formula & space group & case & method & remark & magnetization M [μB per atom] \\
\hline
NiCoFe2Mn & No. 42 & +1% uniaxial strain along [010] & vdW-DF2 & - & 1.39 \\
Ni7Rh & No. 225 & - & WC & - & 0.65 \\
InNi2U2 & No. 127 & +0.8% biaxial strain in the (001) plane & r2SCAN meta-GGA & - & 0.70 \\
VSeS & No. 166 & on the lattice of TaSeS & rev-vdW-DF2 & - & 0.28 \\
Pd2Ni2Fe7Mn3 & No. 99 & - & r2SCAN meta-GGA & doubtful: the result may owe much to the strain of another method's geometry & 2.23 \\
InPt2U & No. 139 & +1% biaxial strain in the (001) plane & LDA (VWN) & - & 0.00 \\
SbNiF6 & R-3 & at 3 GPa & HSE06 hybrid DFT & - & 0.13 \\
Co17La2 & No. 166 & - & HSE06 hybrid DFT & - & 1.62 \\
VBiO3 & Pm-3m & - & LDA (VWN) & not the ground state & 0.00 \\
NiPtFe4 & No. 65 & +1.6% biaxial strain in the (001) plane & GGA-PBEsol & - & 1.84 \\
Y2Co3RuGe4 & P-4m2 & - & SCAN & doubtful & 0.09 \\
Ga4ZnMnO8 & No. 216 & +1% biaxial strain in the (111) plane & GGA-PBEsol & - & 0.36 \\